WC gives CoNi3Si4 [Pmc2_1, #26] (-4.5% isotropic strain within the (001) plane) a calculated VBM–CBM gap of 0.00 eV.